{"formula": "SnSi9", "sg": "I-4, No. 82", "xc": "DFT (LDA)", "remark": "doubtful: it includes the strain energy of another functional's geometry", "formation energy [eV/atom]": 0.04}
{"formula": "Co3PtSi4", "sg": "R3, No. 146", "xc": "DFT-PBEsol", "volume [Å³/atom]": 11.5}
{"formula": "NiHfGeSi", "sg": "Pmn21, No. 31", "case": "+2.4% (010) biaxial strain", "xc": "AM05", "density of states within about 0.2 eV of the Fermi level [states/eV per atom]": 0.364}
{"formula": "Zn2MgTe3", "sg": "Imm2, No. 44", "xc": "DFT (LDA)", "mean electron effective mass [m_e]": 0.11}
{"formula": "Al2YLaO6", "sg": "P4/mmm, No. 123", "xc": "DFT-PBEsol", "remark": "doubtful", "hole mass (harmonic mean over directions) [m_e]": 0.805}
{"formula": "NaLaBiI", "sg": "P4/mmm", "xc": "r2SCANh", "calculated band gap [eV]": 0.49}
{"formula": "Ru5Hf2N7", "sg": "C2/m, No. 12", "xc": "DFT-PBE", "lattice constant a [Å]": 9.520, "lattice constant b [Å]": 3.208, "lattice constant c [Å]": 9.549, "density [g/cm³]": 11.02, "mean distance to the nearest neighbour [Å]": 2.120, "β of the conventional cell [°]": 96.83}
{"formula": "InTe", "sg": "Pnnm, No. 58", "xc": "MACE-MPA-0 (machine-learned potential)", "remark": "doubtful: it relaxed to a cell whose proportions differ from the given one's by over 8%", "lowest optical phonon at the zone centre (negative if imaginary) [cm⁻¹]": 26.86}
{"formula": "AlGaN2", "sg": "P3m1, No. 156", "xc": "DFT-PBEsol", "elastic constant C33 [GPa]": 382.4, "elastic constant C44 [GPa]": 96.97, "Poisson's ratio (Hill average)": 0.261, "Vickers hardness (empirical estimate) [GPa]": 16.93, "longitudinal speed of sound in a polycrystal [km/s]": 8.553, "transverse speed of sound in a polycrystal [km/s]": 4.868}
{"formula": "VAsO5", "sg": "P-1", "case": "+1% biaxial strain in the (001) plane", "xc": "DFT (LDA)", "remark": "doubtful", "mean electron effective mass [m_e]": 5.23}
{"formula": "AuPt2", "sg": "P-3m1, No. 164", "xc": "DFT-r2SCAN", "density of states within about 0.2 eV of the Fermi level [states/eV per atom]": 1.136, "mean Fermi velocity [10⁵ m/s]": 4.181}
{"formula": "GaTlSSe", "sg": "P-6m2, No. 187", "xc": "r2SCAN+D3(BJ)", "formation energy [eV/atom]": -0.46}
{"formula": "GaIn3Se4", "sg": "I-42m, No. 121", "case": "+1% (001) biaxial strain", "xc": "CHGNet 0.3.0 (machine-learned potential)", "remark": "without LO-TO splitting", "highest zone-center phonon frequency [cm-1]": 168}
{"formula": "Cu3Ir3V2", "sg": "P-4m2, No. 115", "case": "under 5 GPa pressure", "xc": "DFT-PBEsol", "volume [Å³/atom]": 12.6}
{"formula": "TiHfY2O7", "sg": "C2/m, No. 12", "case": "ordering with C2/m symmetry, 100% of pairs unlike", "xc": "DFT-PBE", "hole mass (harmonic mean over directions) [m_e]": 1.562, "highest zone-centre vibration of the computed cell [cm⁻¹]": 837.2, "energy relative to the Cm order [meV/atom]": 0.241}
{"formula": "AlSn", "sg": "P-6m2", "case": "-1.5% uniaxial strain along [0001]", "xc": "DFT (LDA)", "remark": "without LO-TO splitting", "highest zone-center phonon frequency [cm-1]": 238}
{"formula": "SnCdO3", "sg": "C2/m, No. 12", "case": "+2% (010) biaxial strain", "xc": "SevenNet-l3i5 (machine-learned potential)", "energy relative to the unstrained cell [meV/atom]": 6.551, "mean in-plane stress, positive in tension [GPa]": 3.553}
{"formula": "HfSnS3", "sg": "Pnma, No. 62", "case": "ε_[010] = -3%, uniaxial", "xc": "HSEsol", "calculated smallest direct gap [eV]": 1.414}
{"formula": "ZrGeSi2O8", "sg": "Pm, No. 6", "xc": "DFT-PBEsol", "lowest optical phonon at the zone centre (negative if imaginary) [cm⁻¹]": 139.4}
{"formula": "BiInSe3", "case": "sheet, +3.6% uniaxial strain in its plane, at right angles to a shortest lattice vector, other dimensions held", "xc": "HSE06@PBE", "calculated band gap [eV]": 1.21}
{"formula": "B1 GaN", "observed": "GaN (P63mc): band gap = 3.44 eV (direct)", "xc": "DFT-PBEsol", "calculated band gap [eV]": 0.52}
{"formula": "VW", "sg": "Cmmm", "xc": "DFT (LDA)", "volume [Å³/atom]": 14.0}
{"formula": "ReWS2Se2", "sg": "P3m1, No. 156", "xc": "vdW-DF-C09", "calculated band gap [eV]": 0.00}
{"formula": "BiSbS3", "case": "sheet, on the lattice of BiSbSe3", "xc": "DFT-PBE", "remark": "doubtful", "ionization energy [eV]": 6.25}
{"formula": "ZrHfBa2O6", "sg": "P4/mmm, No. 123", "xc": "DFT-PBE", "remark": "doubtful", "hole mass (harmonic mean over directions) [m_e]": 1.181}
{"formula": "PbCdSe2", "sg": "R3m", "xc": "GLLB-SC", "remark": "doubtful", "mean electron effective mass [m_e]": 0.17}
{"formula": "AuNaCs2Cl6", "sg": "I4/mmm, No. 139", "case": "-1.2% (110) biaxial strain", "xc": "DFT-PBE", "remark": "doubtful", "hole mass (harmonic mean over directions) [m_e]": 2.236}
{"formula": "ZnHgSeTe", "sg": "P3m1, No. 156", "xc": "PET-MAD-S 1.6 (machine-learned potential)", "bulk modulus [GPa]": 47}
{"formula": "ScNi", "sg": "Pm-3m, No. 221", "case": "+3% (001) biaxial strain", "xc": "MACE-MPA-0 (machine-learned potential)", "remark": "without LO-TO splitting", "highest zone-center phonon frequency [cm-1]": 159}
{"formula": "Sn2Si4C5Ge", "sg": "P3m1, No. 156", "case": "+2% (0001) biaxial strain", "xc": "rev-vdW-DF2", "energy relative to the unstrained cell [meV/atom]": 12.41, "mean in-plane stress, positive in tension [GPa]": 6.833}
{"formula": "TlAlPAs", "sg": "R3m", "xc": "PET-OMat-S (machine-learned potential)", "remark": "without LO-TO splitting", "highest zone-center phonon frequency [cm-1]": 401}
{"formula": "Ti5C2N3", "sg": "R-3m, No. 166", "xc": "MS2", "volume [Å³/atom]": 9.7}